We ran LDA on sulfur-site phosphorus (site 3 of 6) in Bi3InS6 in No. 8 (substitution level 1/18) (remark: doubtful: it includes the strain energy of another functional's geometry) and found that its substitution energy E_sub is 1.79 eV.
We ran r2SCAN+SOC on the BaPt2Zn2(100) surface in No. 139 (4.3 Å slab) and found that its E_surf is 0.95 J m-2.
When a neutral As vacancy (site 3 of 4) in GaAl5As4Sb2 in P3m1 (48-atom cell, from the pure elements) is calculated with HSE06 (remark: doubtful: it includes the strain energy of another functional's geometry), the formation energy is 4.45 eV.
When V7Ge in I4/mmm is calculated with r²SCAN, the unit-cell edge length a is 4.231 Å and the c-axis lattice parameter is 11.95 Å.
When dicobalt nitride in No. 58 is calculated with PBEsol (remark: doubtful: the average over energy may be far from the value at the Fermi level itself, and can even change the other way), the density of states within about 0.2 eV of the Fermi energy is 0.876 states/eV per atom.
We ran HSE06 on the (100) surface of Sc2NiIn2Sn4 in Cmmm (8.5 Å film) (remark: doubtful: it includes the strain energy of another functional's geometry) and found that its E_surf is 0.95 J m-2.
We ran HSE06 on neutral antisite manganese on the yttrium sublattice in Y2MnNiO6 in No. 12 (40-site supercell, all Δμ = 0 relative to the elemental phases) (remark: doubtful: it includes the strain energy of another functional's geometry) and found that its formation energy is 5.79 eV.
We ran PBEsol on Ca substituting for Cr in C40 CrSi2 in P6222 (1 in 9) (remark: doubtful) and found that its substitution energy E_sub is 4.33 eV.
We ran SCAN+rVV10 on BaCuAg2In in No. 107 (remark: doubtful: it includes the strain energy of another functional's geometry) and found that its energy relative to the composition-weighted average of BaAg3In and BaCu3In in their I4mm forms is 11.97 meV per atom.
We ran PBEsol on In substituting for Mg (next to 2 Ga, 8 Mg and 2 Zn) in Mg6ZnGa in Fmmm (1 in 24) (remark: doubtful: it relaxed to a cell whose proportions differ from the given one's by over 8%) and found that its density of states within about 0.4 eV of the Fermi energy is 0.393 states/eV per atom.
We ran PBEsol on neutral interstitial hydrogen in Ti2PBi in No. 194 (32-site supercell, all Δμ = 0 relative to the elemental phases) and found that its formation energy is 0.48 eV.
We ran HSE06 on a neutral As-on-P antisite (site 1 of 2) in Ga3P2As in Cc (36-atom cell) and found that its calculated maximum gap around the Fermi energy is 2.114 eV and its calculated E_LUMO − E_HOMO is 2.114 eV.
When Cr substituting for Ag in AgNCO in P21/m (1 in 8) is calculated with HSE06 (remark: doubtful: it includes the strain energy of another functional's geometry), the substitution energy E_sub is -0.56 eV.
We ran HSE06 on WAs4 in No. 15 and found that its density of states within about 0.4 eV of the Fermi energy is 0.148 states/eV per atom.
When CdHg3S4 in I-42m is calculated with LDA, the calculated E_LUMO − E_HOMO is 0.000 eV.
When the (010) surface of Ga3AlAs2Sb2 in Cm (4.2 Å film) is calculated with r²SCAN, the E_surf is 0.47 J m-2.